Simulation summary

Task: estimate the r2SCAN result for Ga3La4 (space group R-3).
Answer: 5d orbital population per La atom (occupied states) 2.2, occupied La 5d band center relative to the Fermi level -1.65 eV, 4f orbital population per La atom (occupied states) 0.2, occupied La 4f band center relative to the Fermi level -0.83 eV, 4s orbital population per Ga atom (occupied states) 1.2 and occupied Ga 4s band center relative to the Fermi level -5.76 eV

Q: What does r2SCAN+U give for infinite-layer NiNdO2?
A: The unscreened plasma frequency is 1.95 eV, the vF,rms is 3.86 ×10⁵ m/s, the ρλ is 51.9 ×10⁻¹⁶ Ω m², the lowest plasma frequency ωp is 1.24 eV, the ωp,max is 2.88 eV and the figure of merit ρλ along the optimal transport axis is 24.1 ×10⁻¹⁶ Ω m².

Q: What does r2SCAN+rVV10 shifted to the HSE06 gap give for RbY5Se8 (space group C2/m)?
A: The calculated onset energy in excess of the band gap Eg is 0.31 eV, the optical absorption edge at 10 μm⁻¹ (direct transitions only) is 3.36 eV, the direct-transition absorption coefficient α(589 nm) is 0.00 per μm and the ideal solar conversion efficiency of a 0.5 micron thick PV cell without phonon-assisted absorption is 6.1 %.

Task: estimate the r2SCAN result for MoTiP (space group P-62m).
Answer: titanium 3d density of states at the Fermi energy per eV per titanium atom 0.35, molybdenum 4d density of states at the Fermi energy per eV per molybdenum atom 0.54 and phosphorus 3p density of states at the Fermi energy per eV per phosphorus atom 0.074

Task: estimate the r2SCAN result for Ru6Nb5Ta (space group Immm).
Answer: C_abs/V of a small sphere in water (400–700 nm) 7.4 μm²/μm³ and C_abs/V of a small sphere in water (700–1350 nm) 3.1 μm²/μm³

Q: What does r2SCAN give for Zr2InN (space group P63/mmc)?
A: The CIE L* is 79, the CIELAB a* is -3, the CIE 1976 b* coordinate is 2 and the metric chroma C*ab is 3.

Task: estimate the r2SCAN result for AlPd6La2B (space group R-3m).
Answer: V/N 18.5 Å³ per atom

Task: estimate the r2SCAN result for MgAg9Zn2 (space group P4/mmm).
Answer: average Mg Bader charge 1.57 e, average Ag Bader charge -0.24 e and average Zn Bader charge 0.32 e

Q: What does HSE06 give for ErPSe4 (space group P-1) (remark: 4f levels left out)?
A: The calculated lowest direct bandgap is 2.03 eV.

Task: estimate the r2SCAN result for TcBa2K3O6 (space group C2/m).
Answer: effective mass of holes in the a direction 2.7 m_e and effective mass of holes in the b direction 7.1 m_e

Q: What does r2SCAN+rVV10 give for PbSn3S6 (space group P21/m)?
A: The energy above the hull (EAH) is 61 meV/atom, the E_coh per atom is 3.70 eV atom⁻¹, the ρ is 5.18 g cm⁻³ and the formation enthalpy with spin-orbit coupling is -0.471 eV atom⁻¹.

Q: What does r2SCAN give for ordered Zr1.5Ti1.5Au (space group Pmm2)?
A: The elastic stiffness constant C11 is 250 GPa, the elastic stiffness constant C12 is 72.1 GPa, the elastic stiffness constant C13 is 69.7 GPa, the elastic stiffness constant C22 is 234 GPa, the elastic stiffness constant C23 is 81.6 GPa and the elastic stiffness constant C33 is 230 GPa.

Task: estimate the r2SCAN result for Ru4ZrY (space group F-43m).
Answer: average Y Bader charge 1.62 e, average Zr Bader charge 1.57 e and average Ru Bader charge -0.80 e

Task: estimate the r2SCAN result for Sc4AsSe4 (space group I4/m).
Answer: unscreened Drude plasma energy 2.86 eV, energy of the lowest-lying plasmon 0.93 eV, transparency window width above the plasmon energy 0.00 eV, solar energy absorption of an opaque layer 67 %, VLT (10 nm film) 43 % and spectral width of the hyperbolic regime 0.00 eV

Task: estimate the r2SCAN+rVV10 result for Cs2NaAlP2 (space group Ibam).
Answer: me* 0.61 m_e

Task: estimate the r2SCAN result for NpCeN3 (space group Pnma).
Answer: 5f orbital population per Np atom (occupied states) 3.8, occupied Np 5f band center relative to the Fermi level -2.25 eV, 2p orbital population per N atom (occupied states) 3.7 and occupied N 2p band center relative to the Fermi level -3.28 eV